DFT results

Crystal; Symmetry; Case; Method; Remark; Result
β-Ga2O3; -; lithium-on-gallium substitution (LiGa), charge -2, at a 6-fold site of Ga, Cs symmetry, atom: the defect's Li, with 6 O as neighbours; PBEsol at r²SCAN's lattice; -; single-atom (Einstein) wavenumber (stiffest axis, with all other atoms held) 414 cm-1
sinoite (Si2N2O); -; complex formed by a fluorine-on-oxygen substitution and a silicon monovacancy (FO–VSi), charge -2, C1 symmetry, atom: the defect's F, with 1 Si as neighbours; PBEsol at r²SCAN's lattice; -; single-atom (Einstein) wavenumber (stiffest axis, with all other atoms held) 702 cm-1
sapphire (Al2O3); -; aluminum self-interstitial (Al_i), charge +3, S6 symmetry, atom: the defect's Al, with 6 O and 2 Al as neighbours; r²SCAN; -; "single-atom (Einstein) wavenumber (stiffest axis, with all other atoms held) 653 cm-1; single-atom (Einstein) wavenumber (middle axis, with all other atoms held) 492 cm-1; single-atom (Einstein) wavenumber (softest axis, with all other atoms held) 491 cm-1"
cubic Sc2O3; Ia-3; N on O's site next to N on O's site, charge +2, C2 symmetry, atom: one of the defect's two N, with 1 N and 3 Sc as neighbours; r²SCAN; -; "single-atom (Einstein) wavenumber (stiffest axis, with all other atoms held) 1047 cm-1; single-atom (Einstein) wavenumber (middle axis, with all other atoms held) 438 cm-1; single-atom (Einstein) wavenumber (softest axis, with all other atoms held) 270 cm-1"
cubic Y2O3; Ia-3; interstitial H next to interstitial O, charge -1, C1 symmetry, atom: the defect's O, with 1 H, 4 Y and 6 O as neighbours; r²SCAN; -; "single-atom (Einstein) wavenumber (stiffest axis, with all other atoms held) 866 cm-1; single-atom (Einstein) wavenumber (middle axis, with all other atoms held) 417 cm-1; single-atom (Einstein) wavenumber (softest axis, with all other atoms held) 391 cm-1"
BN; F-43m; O on N's site next to S on N's site, charge 0, Cs symmetry, atom: the defect's O, with 3 B as neighbours; HSE06 at r²SCAN's lattice; -; single-atom (Einstein) wavenumber (stiffest axis, with all other atoms held) 819 cm-1
2H-MoS2; P63/mmc; O on S's site next to interstitial H, 2H polytype, at the measured lattice, charge 0, Cs symmetry, atom: the defect's H, with 1 O as neighbours; r²SCAN; -; "single-atom (Einstein) wavenumber (stiffest axis, with all other atoms held) 3441 cm-1; single-atom (Einstein) wavenumber (middle axis, with all other atoms held) 759 cm-1; single-atom (Einstein) wavenumber (softest axis, with all other atoms held) 613 cm-1"
HfSiO4; I41/amd, tetragonal; complex formed by antisite silicon on the hafnium sublattice and an yttrium-on-hafnium substitution (SiHf–YHf), charge -2, C1 symmetry, atom: the defect's Si, with 3 O as neighbours; r²SCAN; -; "single-atom (Einstein) wavenumber (stiffest axis, with all other atoms held) 493 cm-1; single-atom (Einstein) wavenumber (middle axis, with all other atoms held) 426 cm-1; single-atom (Einstein) wavenumber (softest axis, with all other atoms held) 382 cm-1"
2H-WS2; P63/mmc, hexagonal; complex formed by a carbon-on-sulfur substitution and a nitrogen-on-sulfur substitution (CS–NS), 2H polytype, at the measured lattice, charge -1, C3v symmetry, atom: the defect's N, with 1 C and 3 W as neighbours; r²SCAN; -; "single-atom (Einstein) wavenumber (stiffest axis, with all other atoms held) 645 cm-1; single-atom (Einstein) wavenumber (middle axis, with all other atoms held) 641 cm-1; single-atom (Einstein) wavenumber (softest axis, with all other atoms held) 525 cm-1"
zincblende AlAs; F-43m, cubic; complex formed by an aluminum monovacancy and hydrogen at an interstitial site (V_Al–H_i), charge -2, C3v symmetry, atom: the defect's H, with 1 As as neighbours; r²SCAN; -; "single-atom (Einstein) wavenumber (stiffest axis, with all other atoms held) 2157 cm-1; single-atom (Einstein) wavenumber (middle axis, with all other atoms held) 516 cm-1; single-atom (Einstein) wavenumber (softest axis, with all other atoms held) 515 cm-1"
diamond-cubic Ge; Fd-3m; Bi on Ge's site next to P on Ge's site, at the measured lattice, charge 0, C3v symmetry, atom: the defect's P, with 3 Ge as neighbours; r²SCAN; -; "single-atom (Einstein) wavenumber (stiffest axis, with all other atoms held) 333 cm-1; single-atom (Einstein) wavenumber (middle axis, with all other atoms held) 333 cm-1; single-atom (Einstein) wavenumber (softest axis, with all other atoms held) 161 cm-1"
wurtzite AlN; P63mc, hexagonal; complex formed by a boron-on-aluminum substitution and a lithium-on-aluminum substitution (BAl–LiAl), charge -2, C1 symmetry, atom: the defect's B, with 4 N as neighbours; r²SCAN; -; "single-atom (Einstein) wavenumber (stiffest axis, with all other atoms held) 734 cm-1; single-atom (Einstein) wavenumber (middle axis, with all other atoms held) 573 cm-1; single-atom (Einstein) wavenumber (softest axis, with all other atoms held) 524 cm-1"
4H-SiC; -; complex formed by a fluorine-on-carbon substitution and a carbon monovacancy (FC–VC), 4H polytype, charge +2, C1 symmetry, atom: the defect's F, with 2 Si as neighbours; PBEsol at r²SCAN's lattice; -; single-atom (Einstein) wavenumber (stiffest axis, with all other atoms held, 96-site cell, one k-point) 283 cm-1
hexagonal La2O3; P-3m1; Si on La's site next to interstitial H, charge -2, C1 symmetry, atom: the defect's H, with 5 La and 7 O as neighbours; r²SCAN; the structure may be metastable in r2SCAN; "single-atom (Einstein) wavenumber (stiffest axis, with all other atoms held) 1083 cm-1; single-atom (Einstein) wavenumber (middle axis, with all other atoms held) 900 cm-1; single-atom (Einstein) wavenumber (softest axis, with all other atoms held) 779 cm-1"
HfZrO4; Pc, monoclinic; complex formed by a silicon-on-hafnium substitution and an oxygen monovacancy (SiHf–VO), polar orthorhombic phase, Hf and Zr in alternate (001) planes, charge -2, at a 3-fold site of O, C1 symmetry, atom: the defect's Si, with 2 O, 1 Zr and 1 Hf as neighbours; r²SCAN; -; "single-atom (Einstein) wavenumber (stiffest axis, with all other atoms held) 466 cm-1; single-atom (Einstein) wavenumber (middle axis, with all other atoms held) 437 cm-1; single-atom (Einstein) wavenumber (softest axis, with all other atoms held) 224 cm-1"
rhombohedral LaAlO3; R-3c, rhombohedral; nitrogen-on-oxygen substitution (NO), charge +3, C1 symmetry, atom: the defect's N, with 2 O, 1 Al and 2 La as neighbours; r²SCAN; -; "single-atom (Einstein) wavenumber (stiffest axis, with all other atoms held) 732 cm-1; single-atom (Einstein) wavenumber (middle axis, with all other atoms held) 637 cm-1; single-atom (Einstein) wavenumber (softest axis, with all other atoms held) 536 cm-1"